First-principles data

Task: estimate the DFT (PBEsol) result for ScRhPtPd in No. 47.
Answer: bulk modulus B0 202 GPa

Q: What does DFT (PBEsol) give for CuYGeS4 in No. 82?
A: The bulk modulus B0 is 37 GPa.

Task: estimate the PET-MAD-S 1.6 (machine-learned potential) result for ZrCu3S4 in No. 121.
Answer: bulk modulus B0 82 GPa

Q: What does DFT (PBEsol) give for Ca2Mg2SnGe in No. 74?
A: The bulk modulus B0 is 45 GPa.

Task: estimate the DFT (PBEsol) result for Ni2PdPt3Sb6 in No. 148.
Answer: bulk modulus B0 132 GPa

Q: What does DFT (PBEsol) give for Cd5HgZn2S8 in No. 156?
A: The bulk modulus B0 is 64 GPa.

Q: What does DFT (PBEsol) give for Sr2Li2SiGe in No. 99?
A: The bulk modulus B0 is 36 GPa.

Q: What does PET-OMAD-S (machine-learned potential) give for BaCd2C3N6 in No. 12?
A: The bulk modulus B0 is 75 GPa.

Q: What does rVV10 give for Pt3TeS3Se2 in No. 8?
A: The bulk modulus B0 is 55 GPa.

Q: What does DFT (PBEsol) give for AlB4N5 in No. 44?
A: The bulk modulus B0 is 330 GPa.

Q: What does hybrid DFT (HSE06) give for TiAlC2 in No. 123?
A: The bulk modulus B0 is 235 GPa.

Q: What does hybrid DFT (HSE06) give for CaNi4SiP2 in No. 123?
A: The bulk modulus B0 is 150 GPa.

Task: estimate the DFT (PBEsol) result for Cd4HgS3Se2 in No. 44.
Answer: bulk modulus B0 57 GPa

Q: What does PET-MAD-S 1.6 (machine-learned potential) give for LuIn2GaN4 in No. 156?
A: The bulk modulus B0 is 140 GPa.

Q: What does DFT (PBEsol) give for SrCdCu2As2 in P-3m1?
A: The bulk modulus B0 is 74 GPa.

Task: estimate the DFT (PBEsol) result for CuInBi in No. 186.
Answer: bulk modulus B0 63 GPa

Task: estimate the PET-MAD-S 1.6 (machine-learned potential) result for BaSrGa in F-43m.
Answer: bulk modulus B0 16 GPa

Q: What does PET-OMAD-S+D3(BJ) (machine-learned potential) give for Cd4SSeTe2 in P-42m?
A: The bulk modulus B0 is 52 GPa.

Q: What does DFT (PBEsol) give for Cu9SnRh2 in Immm?
A: The bulk modulus B0 is 170 GPa.

Q: What does DFT (PBEsol) give for Hg3PbS3Te in No. 31?
A: The bulk modulus B0 is 30 GPa.

Q: What does PET-OMat-S (machine-learned potential) give for HfMo4 in R-3m?
A: The bulk modulus B0 is 212 GPa.

Task: estimate the hybrid DFT (HSE06) result for Ra2YMoO6 in No. 225.
Answer: bulk modulus B0 149 GPa

Q: What does DFT (r2SCAN) give for Ag4Al in No. 71?
A: The bulk modulus B0 is 108 GPa.

Task: estimate the DFT (PBEsol) result for Ga2In2AlN5 in No. 166.
Answer: bulk modulus B0 211 GPa